At the rev-vdW-DF2 level, RuCl2(a) → RuCl(a) + Cl(a) on the Al-terminated (100) face of RuAl (remark: this method puts whole depositions too far uphill) shows a reaction energy E_rxn, non-interacting separate adsorbates of -0.54 eV. At the rev-vdW-DF2 level, the reaction Co(tmeda)Cl2* + SiH3* → Co(tmeda)Cl* + SiH3Cl* on Si-terminated CoSi2(111) (tmeda: tetramethylethylenediamine) (remark: this method puts whole depositions too far uphill) shows a reaction energy E_rxn, non-interacting separate adsorbates of -0.19 eV. According to optB88-vdW//rev-vdW-DF2, the reaction Al(Me-amd)(CH3)* → Al(CH3)* + Me-amd* on Rh(111) (Me-amd: N,N'-dimethylacetamidinate) (remark: this method puts whole depositions too far uphill) has a reaction energy E_rxn, non-interacting separate adsorbates of 0.32 eV. According to r²SCAN+rVV10, the reaction TiCl4 → TiCl3* + Cl* at a full inhibitor layer of acetic acid (bound by AcOH → C2H3O2* + ½ H2; 7.6 per nm²), less one molecule per cell, on bare ruthenium(0001) (1.57 nm² surface unit cell) (remark: not checked against measurements; includes a rearrangement of the surface) has an adsorbed-product state energy with respect to the isolated reactants of -0.75 eV. According to optB88-vdW//rev-vdW-DF2, scission of surface-bound CH2C(O)O into surface-bound CH2 and CO2 on Ni(111) (remark: not checked against measurements) has a reaction energy E_rxn, non-interacting separate adsorbates of 0.14 eV. At the rev-vdW-DF2 on r²SCAN+rVV10 geometries level, the reaction P-O + H2 → P-H + H-O of one molecule with one P-O bond in phosphosilicate glass (PSG) with P:Si = 1:8 (Si32P4O74 model) (attack at the P of one PO4 unit, 1.59 Å bond taken as typical, leaving O shared by 2 P with a bridging angle of 133°) (remark: the same calculation in r2SCAN+rVV10 missed its lab check on reaction energies; the glass is a bond-switching model) shows an energy of reaction from the separated gas molecule and glass, negative when energetically favored of 0.62 eV. At the RPBE//rev-vdW-DF2 level, Si3H8(a) → SiH3SiH2SiH2(a) + H(a) on the Si-terminated (111) face of NiSi2 (remark: not checked against measurements) shows a reaction energy E_rxn, non-interacting separate adsorbates of -0.65 eV. At the rev-vdW-DF2 level, the reaction Co(iPr-amd)2* + O* → Co(iPr-amd)* + CH3CH(CH3)NC(CH3)(O)NCH(CH3)CH3* on Co(0001) (iPr-amd: N,N'-diisopropylacetamidinate) (remark: this method puts whole depositions too far uphill) shows a reaction energy E_rxn, non-interacting separate adsorbates of 0.93 eV. At the rev-vdW-DF2 level, the reaction Cu(acac)2* + O* → Cu(CH3C(O)CHC(CH2)O)(acac)* + OH* on Cu(111) (acac: acetylacetonate) (remark: this method puts whole depositions too far uphill) shows a reaction energy E_rxn, non-interacting separate adsorbates of -0.40 eV. At the optB88-vdW//r²SCAN+rVV10 level, the reaction O-H* + PCl3 → O-PCl2* + HCl on SiOCH model surface of methylated a-SiO2 (2.8 Si-CH3/nm², 1.4 OH/nm²) (1.45 nm² surface unit cell) (remark: not checked against measurements; one patch of a glass that a learned potential made; the slab may have a lower form) shows an adsorbed-product state energy with respect to the isolated reactants of -0.67 eV, a ΔE_rxn (separated reactants → separated products) of -0.32 eV and an energy required to desorb the gaseous product of 0.35 eV. According to RPBE//r²SCAN+rVV10, the reaction H* + H* → H2(g) (recombinative desorption) at the two atoms of one dimer (Si-H and Si-H) on H-covered Si(001)-2×1, with one Ga atom just under the site (surface cell area 2.36 nm²) (remark: not checked against measurements) has a ΔE_rxn (separated products) of 1.27 eV, a reaction energy to the adsorbed products, before desorption of 1.30 eV and an energy of desorption of the gaseous product of -0.02 eV. At the optB88-vdW//r²SCAN+rVV10 level, the reaction HfCp(NMe2)3 → C11H22HfN3* + H* (by C-H scission; HfCp(NMe2)3 = (cyclopentadienyl)tris(dimethylamido)hafnium) at a full inhibitor layer of pyrrole (bound by pyrrole → C4H4N* + ½ H2; 4.7 per nm²) on bare tungsten(110) (1.48 nm² surface unit cell) (remark: not checked against measurements; a product has no bond to the surface, and might desorb) shows an adsorbed-product state energy with respect to the isolated reactants of -0.28 eV. At the r²SCAN+rVV10 level, the reaction Mo(CO)6 → Mo(CO)5* + CO* at a full inhibitor layer of trimethoxy(propyl)silane (bound by Si(nPr)(OMe)3 → SiC5H13O2* + CH2O* + ½ H2; 2.0 per nm²), less one molecule per cell, on bare Mo(110) (1.54 nm² cell) (remark: not checked against measurements; the inhibitors move aside, over an unknown barrier) shows an adsorbed-product state energy with respect to the isolated reactants of -6.06 eV. According to HSE06-D3(BJ)//r²SCAN+rVV10, the reaction O-H* + O-SiH2(NHtBu)* → (O)2SiH2* + tBuNH2 (later ligand exchange; following O-H* + SiH2(NHtBu)2 → O-SiH2(NHtBu)* + tBuNH2; the grafted Si is bonded to one O of the surface) on amorphous InGaZnO4 with 6.9 OH per nm² (1.16 nm² cell) (remark: not checked against measurements; may be largely strain; one patch of a glass that a learned potential made) has a reaction energy to the adsorbed products, before desorption of 0.60 eV. At the optB88-vdW//rev-vdW-DF2 level, the decomposition AlH3F* → AlH2F* + H* over Al-terminated γ-TiAl(110) (remark: this method puts whole depositions too far uphill; a bond is so stretched that an adsorbate may be little more than its pieces) shows a reaction energy E_rxn, non-interacting separate adsorbates of -0.11 eV. At the RPBE//r²SCAN+rVV10 level, the etch step (*Si)Ge(OH)3 → *Si(OH) + Ge(OH)2(g) (Ge(OH)2 leaving) on (111) surface of silicon with one H atop every top-layer Si atom (surface unit cell of 1.15 nm²) (remark: not checked against measurements) shows a reaction energy to the adsorbed products, before desorption of -0.23 eV. According to RPBE//r²SCAN+rVV10, the reaction P (second layer) + Si (top layer) → P (top layer) + Si (second layer) (direct exchange between the top two layers; the two bonded atoms swap places directly, with no adatom or vacancy to help) on biaxially strained (−3.0%) clean Si(001)-(2×1) (surface cell area 2.22 nm²) (remark: not checked against measurements) has a reaction energy (negative = exothermic) of -0.60 eV and a ΔEr to the product at the lowest-energy site found of -0.65 eV. At the rev-vdW-DF2//r²SCAN+rVV10 level, the reaction Hf(NMe2)4 → HfC8H24N4(H)* (in which the surface's O-H bond parts, with what it took from the surface in brackets; Hf(NMe2)4 = tetrakis(dimethylamido)hafnium) at a full inhibitor layer of hexanethiol (bound by HexSH + OH* → C6H13S* + H2O; 4.2 per nm²), less one molecule per cell, on amorphous HfO2 with 6.7 OH per nm² (1.19 nm² cell) (remark: not checked against measurements; one patch of a glass that a learned potential made; the reference layer relaxed to a lower form) shows an adsorbed-product state energy with respect to the isolated reactants of -0.87 eV. At the HSE06-D3(BJ)//r²SCAN+rVV10 level, the ligand transfer O* + SO2Cl2 → O-SO2Cl* + Cl*, which hands Cl to a top Mg atom (originally bonded to 5 O) on (100)-oriented MgO with a clean surface (surface unit cell of 1.41 nm²) (remark: not checked against measurements; the ligand ends on another atom) shows an energy change from the separated reactants to the product of -2.04 eV. At the optB88-vdW//rev-vdW-DF2 level, Hf(NH2)Br* → Hf(NH2)* + Br* on Hf/N-terminated HfN(100) (remark: this method puts whole depositions too far uphill; the program warned about an electronic state) shows a reaction energy E_rxn, non-interacting separate adsorbates of 0.93 eV. At the r²SCAN+rVV10//rev-vdW-DF2 level, the reaction CNH2* → NH2* + C* on Si-terminated hexagonal MoSi2(10-11) (remark: not checked against measurements) shows a reaction energy E_rxn, non-interacting separate adsorbates of -1.25 eV. At the r²SCAN+rVV10//rev-vdW-DF2 level, the surface reaction Al(N(CH3)2)2(ads) + TiF4(ads) → Al(N(CH3)2)2F(ads) + TiF3(ads) on Al-terminated Al3Ti(110) (remark: this method puts whole depositions too far uphill; may include the slab's own magnetism) shows a reaction energy E_rxn, non-interacting separate adsorbates of 0.26 eV. At the RPBE//rev-vdW-DF2 level, the reaction AlBr* + H* → Al* + HBr* on Al/Sc-terminated Al3Sc(111) (remark: this method puts whole depositions too far uphill) shows a reaction energy E_rxn, non-interacting separate adsorbates of 1.87 eV. At the rev-vdW-DF2 level, the reaction TiCpCl3* + Si* → TiCpCl2* + SiCl* on Si-terminated C54-TiSi2(111) (remark: this method puts whole depositions too far uphill; the surface itself rearranges) shows a reaction energy E_rxn, non-interacting separate adsorbates of -0.34 eV.